PBEsol on rescaled r2SCAN geometries run on Ta2N (P-3m1), free-standing 0.65 nm diameter [0001] nanowire, 12 atoms per repeat, as Ta8N4 (remark: not checked against measurements) finished: energy per atom relative to the bulk crystal at 0 K = 1.612 eV atom⁻¹, excess energy per unit nominal surface area at 0 K = 3.15 J m-2
r²SCAN run on ditungsten nitride (I4_1/amd), isolated [100] wire in vacuum, 0.93 nm in diameter,, 24-atom W16N8 repeat unit (remark: not checked against measurements) finished: energy per atom relative to the bulk crystal at 0 K = 0.853 eV atom⁻¹, excess energy per unit nominal surface area at 0 K = 2.62 J m-2
r²SCAN run on PtAl2 (Fm-3m), free-standing 0.79 nm thick (100) film, 5 atomic layers, both faces Al-terminated (remark: not checked against measurements) finished: per-atom excess energy E_exc vs. bulk (0 K, extra atoms vs. Al metal) = 0.379 eV atom⁻¹, 0 K surface excess energy per nominal area with a metallic Al reservoir for off-stoichiometric atoms = 1.39 J m-2
RPBE on rescaled r2SCAN geometries run on Ni2Al3 (P-3m1), freestanding (10-10) thin film (t = 0.76 nm), 7 atomic planes, top and bottom surfaces terminated by aluminum (remark: not checked against measurements) finished: per-atom excess energy E_exc vs. bulk (0 K, extra atoms vs. Al metal) = 0.310 eV atom⁻¹, 0 K surface excess energy per nominal area with a metallic Al reservoir for off-stoichiometric atoms = 1.36 J m-2
r²SCAN run on osmium monosilicide (Pm-3m), isolated [111] wire in vacuum, 0.56 nm in diameter,, 10-atom Os5Si5 repeat unit (remark: not checked against measurements; partly reconstructed from the ideal cut; magnetic here, unlike the bulk, perhaps spuriously) finished: energy per atom relative to the bulk crystal at 0 K = 1.482 eV atom⁻¹, excess energy per unit nominal surface area at 0 K = 2.63 J m-2
r²SCAN run on Al3Hf (I4/mmm), isolated [100] wire in vacuum, 1.49 nm in diameter,, tI8 D0₂₂ lattice, 40 atoms per period along the axis, as Al30Hf10 (remark: not checked against measurements; partly reconstructed from the ideal cut; magnetic here, unlike the bulk, perhaps spuriously) finished: energy per atom relative to the bulk crystal at 0 K = 0.592 eV atom⁻¹, excess energy per unit nominal surface area at 0 K = 2.07 J m-2
RPBE on rescaled r2SCAN geometries run on AuAl2 (Fm-3m), free-standing 0.57 nm diameter [110] nanowire, 6 atoms per repeat, as Al4Au2 (remark: not checked against measurements; partly reconstructed from the ideal cut; run without spin, though it may be magnetic) finished: energy per atom relative to the bulk crystal at 0 K = 0.882 eV atom⁻¹, excess energy per unit nominal surface area at 0 K = 1.08 J m-2
RPBE on rescaled r2SCAN geometries run on ruthenium monosilicide (Pm-3m), isolated [110] wire in vacuum, 0.96 nm in diameter,, 24-atom Ru12Si12 repeat unit (remark: not checked against measurements) finished: energy per atom relative to the bulk crystal at 0 K = 0.631 eV atom⁻¹, excess energy per unit nominal surface area at 0 K = 1.91 J m-2
PBEsol on rescaled r2SCAN geometries run on ZrSi2 (Cmcm), free-standing 1.32 nm diameter [100] nanowire, 30 atoms per repeat, as Zr10Si20 (remark: not checked against measurements; partly reconstructed from the ideal cut) finished: energy per atom relative to the bulk crystal at 0 K = 0.592 eV atom⁻¹, excess energy per unit nominal surface area at 0 K = 1.90 J m-2
RPBE on rescaled r2SCAN geometries run on nickel monoaluminide (Pm-3m), isolated [111] wire in vacuum, 1.92 nm in diameter,, 122-atom Al61Ni61 repeat unit (remark: not checked against measurements) finished: energy per atom relative to the bulk crystal at 0 K = 0.252 eV atom⁻¹, excess energy per unit nominal surface area at 0 K = 1.59 J m-2
r²SCAN run on tantalum (Im-3m), isolated [110] wire in vacuum, 1.54 nm in diameter,, 48 atoms per unit cell (remark: not checked against measurements; magnetic here, unlike the bulk, perhaps spuriously) finished: energy per atom relative to the bulk crystal at 0 K = 0.839 eV atom⁻¹, excess energy per unit nominal surface area at 0 K = 2.85 J m-2
PBEsol on rescaled r2SCAN geometries run on Ru2Si (Pnma), freestanding (100) thin film (t = 0.7 nm), 16-atomic-layer slab, Ru-terminated on both sides, unrelaxed spacing of 0.18 Å to the subsurface Si layer (remark: not checked against measurements) finished: excess energy with respect to bulk at 0 K with diamond-cubic silicon as the reference for surplus atoms = 0.502 eV atom⁻¹, E_excess/A_nominal at 0 K (surplus atoms vs. diamond Si) = 2.19 J m-2
PBEsol on rescaled r2SCAN geometries run on iridium (Fm-3m), isolated [110] wire in vacuum, 2.15 nm in diameter,, 69 atoms per unit cell (remark: not checked against measurements) finished: energy per atom relative to the bulk crystal at 0 K = 0.510 eV atom⁻¹, excess energy per unit nominal surface area at 0 K = 3.10 J m-2
r²SCAN run on titanium nitride (Fm-3m), isolated [100] wire in vacuum, 1.6 nm in diameter,, 90-atom Ti45N45 repeat unit (remark: not checked against measurements) finished: energy per atom relative to the bulk crystal at 0 K = 0.291 eV atom⁻¹, excess energy per unit nominal surface area at 0 K = 1.97 J m-2
RPBE on rescaled r2SCAN geometries run on Ta2Si (I4/mcm), free-standing 0.49 nm diameter [001] nanowire, 6 atoms per repeat, as Ta4Si2 (remark: not checked against measurements; run without spin, though it may be magnetic) finished: energy per atom relative to the bulk crystal at 0 K = 2.237 eV atom⁻¹, excess energy per unit nominal surface area at 0 K = 2.70 J m-2
PBEsol on rescaled r2SCAN geometries run on tantalum carbide (Fm-3m), isolated [100] wire in vacuum, 0.44 nm in diameter,, 6-atom Ta3C3 repeat unit (remark: not checked against measurements) finished: energy per atom relative to the bulk crystal at 0 K = 2.178 eV atom⁻¹, excess energy per unit nominal surface area at 0 K = 3.46 J m-2